Computed values

We ran r2SCAN+rVV10 on one Br atom on free-standing graphene with a Stone-Wales defect (activated complex for permeation) (remark: bonds of the sheet break open; within the noise) and found that its harmonic wavenumber of the guest with the sheet held still (3rd highest mode) is 22 cm-1.